DFT results

Q: What does WC give for tetragonal Co4PtAl3 (P4mm) (remark: doubtful: it includes the strain energy of another functional's geometry)?
A: The enthalpy of formation is -0.31 eV per atom.